First-principles data

Crystal; System; Functional; Result
oxidative-addition intermediate for RhCl(PF3)2(g) + H2(g) → RhH2Cl(PF3)2(g); 2S+1 = 1, both reactant-side and product-side bonds present; ωB97X-D3(BJ); "entropy at 298 K and 1 bar relative to the separated reactants -110.0 J/(mol K); total Hirshfeld charge on the first reactant's atoms -0.10 e"
the reactant complex of the gas-phase reaction MoOF4 + Si(NH2)4 → Mo(OSi(NH2)3)(NH2)F4; "singlet; second reactant: a molecular model of an amino group; surface modeled: silicon nitride"; ωB97X-D3(BJ); "entropy at 298 K and 1 bar relative to the separated reactants -161.1 J/(mol K); total Hirshfeld charge on the first reactant's atoms -0.24 e"
pre-reaction complex of the gas-phase protolysis SiH3N(CH3)2 + HCOOH → SiH3OCHO + HN(CH3)2; multiplicity = 1; ωB97X-D3(BJ); "entropy at 298 K and 1 bar relative to the separated reactants -159.6 J/(mol K); total Hirshfeld charge on the first reactant's atoms 0.12 e"
complex of WCl5I with AlClI2 formed when WCl6 and AlI3 exchange ligands in the gas phase; multiplicity = 1; ωB97X-D3(BJ); "entropy at 298 K and 1 bar relative to the separated reactants -153.5 J/(mol K); Cl-I distance (additional bond between the two reactants) 4.78 Å; Cl-I Mayer bond order (additional bond between the two reactants) 0.14; Cl-Al distance (additional bond between the two reactants) 2.32 Å; Cl-Al Mayer bond order (additional bond between the two reactants) 0.60; total Hirshfeld charge on the first reactant's atoms 0.05 e"
the reactant complex of the gas-phase ligand exchange Al(CH3)2Cl + BH3 → AlH(CH3)2 + BH2Cl; singlet; ωB97X-D3(BJ); "entropy at 298 K and 1 bar relative to the separated reactants -159.8 J/(mol K); Al-B distance (additional bond between the two reactants) 2.13 Å; Al-B Mayer bond order (additional bond between the two reactants) 0.36; C-B distance (additional bond between the two reactants) 1.70 Å; C-B Mayer bond order (additional bond between the two reactants) 0.81; total Hirshfeld charge on the first reactant's atoms 0.20 e"
product complex of the gas-phase ligand exchange MoF6 + Al(N(CH3)2)3 → Mo(N(CH3)2)F5 + Al(N(CH3)2)2F; multiplicity = 1; ωB97X-D3(BJ) (ωB97X-V for some structures); entropy at 298 K and 1 bar relative to the separated reactants -139.8 J/(mol K)
pre-reaction complex of the gas-phase ligand exchange MoF6 + AlH3 → MoHF5 + AlH2F; multiplicity = 1; ωB97X-D3(BJ); "entropy at 298 K and 1 bar relative to the separated reactants -97.7 J/(mol K); total Hirshfeld charge on the first reactant's atoms 0.22 e"
the reactant complex of the gas-phase oxidative addition Ru(PhEt) + HI → RuH(PhEt)I; "triplet; PhEt: ethylbenzene"; ωB97X-D3(BJ) (ωB97X-V for some structures); entropy at 298 K and 1 bar relative to the separated reactants -127.4 J/(mol K)
initial complex formed between CuCl and HI in the gas phase before the oxidative-addition step that yields CuHClI; multiplicity = 1; ωB97X-D3(BJ); "entropy at 298 K and 1 bar relative to the separated reactants -114.9 J/(mol K); total Hirshfeld charge on the first reactant's atoms -0.24 e"
exit-channel complex of the gas-phase Al(CH3)3 + SiH(OSiH3)3 → AlH(CH3)2 + Si(CH3)(OSiH3)3 reaction; "singlet; second reactant: a molecular model of a hydride; surface modeled: silica"; ωB97X-D3(BJ); "entropy at 298 K and 1 bar relative to the separated reactants -187.0 J/(mol K); Al-O distance (additional bond between the two reactants) 1.99 Å; Al-O Mayer bond order (additional bond between the two reactants) 0.42; total Hirshfeld charge on the first reactant's atoms -0.05 e"
pre-reaction complex of the gas-phase protolysis Zn(C2H5)2 + CH3OH → Zn(C2H5)(CH3O) + C2H6; multiplicity = 1; ωB97X-D3(BJ); "entropy at 298 K and 1 bar relative to the separated reactants -149.0 J/(mol K); total Hirshfeld charge on the first reactant's atoms -0.12 e"
reactant complex of the gas-phase abstraction Ru(EtCp)(dmpd) + OH → Ru(CH3C(CH2)CHC(CH2)CH2)(EtCp) + H2O; "doublet; dmpd: 2,4-dimethylpentadienyl"; ωB97X-D3(BJ); "entropy at 298 K and 1 bar relative to the separated reactants -142.9 J/(mol K); Ru-O distance (additional bond between the two reactants) 1.94 Å; Ru-O Mayer bond order (additional bond between the two reactants) 0.95; total Hirshfeld charge on the first reactant's atoms 0.26 e; net spin population on the first reactant's atoms 0.83"
reactant complex of the gas-phase abstraction Ru(Me-amd)2(CO)2 + H → Ru(CH3NC(CH2)NCH3)(Me-amd)(CO)2 + H2; "doublet; Me-amd: N,N'-dimethylacetamidinate"; ωB97X-D3(BJ); "entropy at 298 K and 1 bar relative to the separated reactants -69.4 J/(mol K); total Hirshfeld charge on the first reactant's atoms -0.01 e; net spin population on the first reactant's atoms 0.03"
the reactant complex of the gas-phase oxidative addition Ru(C6H6) + HI → RuH(C6H6)I; triplet; ωB97X-D3(BJ) (ωB97X-V for some structures); entropy at 298 K and 1 bar relative to the separated reactants -103.0 J/(mol K)
reactant complex (RC) for CH3CH2OH + Si(OH)(OSiH3)3 → H2O + Si(OSiH3)3(OCH2CH3) in the gas phase; "singlet; second reactant: a molecular model of a lone silanol; surface modeled: silica"; ωB97X-D3(BJ); "entropy at 298 K and 1 bar relative to the separated reactants -176.3 J/(mol K); total Hirshfeld charge on the first reactant's atoms 0.12 e"
the reactant complex of the gas-phase oxygen transfer Ir(acac) + N2O → IrO(acac) + N2; "singlet; acac: acetylacetonate"; ωB97X-D3(BJ); "entropy at 298 K and 1 bar relative to the separated reactants -150.1 J/(mol K); Ir-N distance (shorter additional bond between the two reactants) 1.94 Å; Ir-N Mayer bond order (shorter additional bond between the two reactants) 0.75; Ir-N distance (longer additional bond between the two reactants) 3.05 Å; Ir-N Mayer bond order (longer additional bond between the two reactants) 0.15; total Hirshfeld charge on the first reactant's atoms -0.03 e"
gas-phase ligand-exchange intermediate (reactants CuI + AlCl3, products CuCl + AlCl2I); 2S+1 = 1, both reactant-side and product-side bonds present; ωB97X-D3(BJ); "entropy at 298 K and 1 bar relative to the separated reactants -143.5 J/(mol K); total Hirshfeld charge on the first reactant's atoms 0.28 e"
product complex of the gas-phase ligand exchange Ti(N(CH3)2)4 + Si2H6 → TiH(N(CH3)2)3 + CH3N(CH3)SiH2SiH3; multiplicity = 1; ωB97X-D3(BJ); "entropy at 298 K and 1 bar relative to the separated reactants -197.8 J/(mol K); Ti-Si distance (additional bond between the two reactants) 2.87 Å; Ti-Si Mayer bond order (additional bond between the two reactants) 0.18; total Hirshfeld charge on the first reactant's atoms 0.11 e"
pre-reactive complex in the gas-phase insertion reaction of GeH4 with GeH2 to give GeH3GeH3; multiplicity = 1; ωB97X-D3(BJ); "entropy at 298 K and 1 bar relative to the separated reactants -113.4 J/(mol K); total Hirshfeld charge on the first reactant's atoms 0.13 e"
reactant complex of the gas-phase ligand exchange WOCl4 + Al(N(CH3)2)3 → WO(N(CH3)2)Cl3 + Al(N(CH3)2)2Cl; multiplicity = 1; ωB97X-D3(BJ); "entropy at 298 K and 1 bar relative to the separated reactants -195.9 J/(mol K); O-Al distance (additional bond between the two reactants) 1.89 Å; O-Al Mayer bond order (additional bond between the two reactants) 0.57; total Hirshfeld charge on the first reactant's atoms -0.01 e"
gas-phase reactant complex for MoOF4 + SiH(NH2)3 → MoH(OSi(NH2)3)F4; "singlet; second reactant: a molecular model of a hydride on nitride; surface modeled: silicon nitride"; ωB97X-D3(BJ); "entropy at 298 K and 1 bar relative to the separated reactants -172.9 J/(mol K); Mo-N distance (additional bond between the two reactants) 2.23 Å; Mo-N Mayer bond order (additional bond between the two reactants) 0.57; total Hirshfeld charge on the first reactant's atoms -0.24 e"
intermediate of the gas-phase reaction MoO2Br2 + Si(NH2)3 → MoO2Br + SiBr(NH2)3; "doublet, with both the old and the new bonds; second reactant: a molecular model of a K centre, which is a threefold Si with an unpaired electron; surface modeled: silicon nitride"; ωB97X-D3(BJ); "entropy at 298 K and 1 bar relative to the separated reactants -168.3 J/(mol K); total Hirshfeld charge on the first reactant's atoms -0.37 e; net spin population on the first reactant's atoms 0.97"
intermediate in the addition WOCl4(g) + BH3(g) → WH(BH2O)Cl4(g); 2S+1 = 1, both reactant-side and product-side bonds present; ωB97X-D3(BJ); "entropy at 298 K and 1 bar relative to the separated reactants -151.0 J/(mol K); W-B distance (additional bond between the two reactants) 2.44 Å; W-B Mayer bond order (additional bond between the two reactants) 0.30; total Hirshfeld charge on the first reactant's atoms 0.12 e"
the reactant complex of the gas-phase abstraction Ru(EtCp)(dmpd) + H → Ru(cyclo[C(CHCH3)CHCHCHCH])(dmpd) + H2; "doublet; dmpd: 2,4-dimethylpentadienyl"; ωB97X-D3(BJ); "entropy at 298 K and 1 bar relative to the separated reactants -60.1 J/(mol K); total Hirshfeld charge on the first reactant's atoms -0.02 e; net spin population on the first reactant's atoms 0.03"